Formula; Space group; Method; Equilibrium crystal shape (ECS) elongation; Particle flatness (Wulff model); Dominant facet family's share of the equilibrium crystal shape (ECS) area [%]; Area-averaged γ of the equilibrium crystal shape (ECS) [J/m²]; Formation energy of a 5 nm nanoparticle [eV per atom]; Wadell sphericity of the Wulff polyhedron
Y5ZrN4; C2/m; DFT-r2SCAN; 1.03; 1.161; 52; 0.97; -1.346; 0.84
orthorhombic FeCo2B; Pnma, No. 62; DFT-r2SCAN; 1.011; 1.04; 20; 2.66; 0.017; 0.97
Hf5NiSn3; P63/mcm; DFT-r2SCAN; 1.11; 1; 46.3; 1.50; -0.210; 0.94
monoclinic Hf5O2; C2/c, No. 15; DFT-r2SCAN; 1.03; 1.024; 25; 1.96; -1.386; 0.94